Crystal  System  Theory  Remark  Electric quadrupole interaction constant C_Q(⁶⁷Zn) [MHz]
a-InGaZnO4 (low density, 4.75 g/cc)  Zn atom (bonded to 4 O at 1.89 to 2.06 Å), undefected host, quenched structure no. 5  HSE06 on r2SCAN geometries  such values missed their lab check; a learned potential made the glass  26.1